Calculated properties

DFT (r2SCAN) run on LaSc2Fe9 (#166) finished: log moment slope with log volume = 0.73, hydrostatic bulk modulus = 115 GPa
DFT (r2SCAN) run on SrRhN (P42/mmc) finished: elastic constant (C11) = 318 GPa, elastic constant (C12) = 51.0 GPa, elastic constant (C13) = 51.3 GPa, elastic constant (C33) = 119 GPa, elastic constant (C44) = 34.9 GPa, elastic constant (C66) = 27.1 GPa